crystal, symmetry, theory, result, expt.
YCaON, P4/mmm, hybrid DFT (HSE06), calculated minimum vertical gap between the valence and conduction bands 1.75 eV, -
BeSrGeO4, P6_3, hybrid DFT (HSE06), calculated minimum vertical gap between the valence and conduction bands 5.73 eV; crystallographic density D_x 4.29 g cm⁻³; E_compound − E_competing phases 39 meV atom⁻¹, -
RuNa2SbO6, R-3, DFT (r2SCAN), calculated minimum vertical gap between the valence and conduction bands 1.08 eV, -
Au3I5, I4/m, hybrid DFT (HSE06), calculated minimum vertical gap between the valence and conduction bands 0.24 eV, -
CrO2, I-42d, hybrid DFT (HSE06), calculated minimum vertical gap between the valence and conduction bands 1.14 eV, -
Ca2Pb, Pnma, hybrid DFT (HSE06), calculated minimum vertical gap between the valence and conduction bands 0.28 eV, band gap = 0.46 eV (PbCl2 type)
cubic perovskite VRbF3, -, r2SCAN+rVV10, calculated minimum vertical gap between the valence and conduction bands 2.89 eV, -
AuAgCs2Cl6, P4/mbm, hybrid DFT (HSE06), calculated minimum vertical gap between the valence and conduction bands 1.70 eV, -